Formula	Symmetry	Case	Functional	Remark	Isotropic ⁷⁵As hyperfine coupling a [MHz]	Axial ⁷⁵As hyperfine coupling b (A∥ = a + 2b) [MHz]
zinc-blende GaAs	F-43m	interstitial As, charge 0, spin 1/2, about Cs symmetry, nucleus: As with 1 As at 2.38 Å and 3 Ga at 2.38 to 2.59 Å, part of the defect, 2.38 Å from the atom with the most spin	DD-PBE0 on HSE06 geometries	the isotropic part lacks core polarization	-30.7	82.3